Simulation summary

Task: estimate the HSE result for BaSr2BN3 in #123.
Answer: calculated smallest direct gap 0.793 eV